Cs2BaP2O6 in R-3m was studied in r²SCAN, where its mean electron mass equals 0.58 electron masses.
Within r2SCAN+rVV10, TmAgTe2 in P-3m1 is found to have a mean electron mass of 0.52 electron masses.
Within r²SCAN, CsBaF3 in C2/c is found to have a mean electron mass of 0.52 electron masses.
Ga2ZrBr6 in P21/c was studied in r2SCAN+rVV10, where its mean electron mass equals 2.20 electron masses.
Within r2SCAN+rVV10, C6H14CuO8 in P21/c is found to have a mean electron mass of 5.50 electron masses.
Within r2SCAN+rVV10, C12H10Cl2NNaO5 in P-1 is found to have a mean electron mass of 9.80 electron masses.
Within r²SCAN, Ca2LaBiO6 in P21/c is found to have a mean electron mass of 0.90 electron masses.
Within r2SCAN+U, BaMn(SeO4)2 in R-3 is found to have a mean electron mass of 0.53 electron masses.
Within r2SCAN+rVV10, C5H4CuNS in C2/c is found to have a mean electron mass of 10.00 electron masses.
Within r2SCAN+rVV10, C15H14ClN5O4 in C2/c is found to have a mean electron mass of 6.20 electron masses.
Within r2SCAN+rVV10, Na2LaBiTe4 in P2/m is found to have a mean electron mass of 0.27 electron masses.
Within r2SCAN+rVV10, Rb4LaAc3S8 in R-3m is found to have a mean electron mass of 0.69 electron masses.
Within r2SCAN+rVV10, Fr3Hg2Cl2F5 in I4/mmm is found to have a mean electron mass of 0.45 electron masses.
Within r2SCAN+rVV10, As2S3O12 in P21/c is found to have a mean electron mass of 2.40 electron masses.
CrMo2S4 in C2/c was studied in HSE, where its mean electron mass equals 2.70 electron masses.
Within r²SCAN, BaNd2CoS5 in I4/mcm is found to have a mean electron mass of 2.20 electron masses.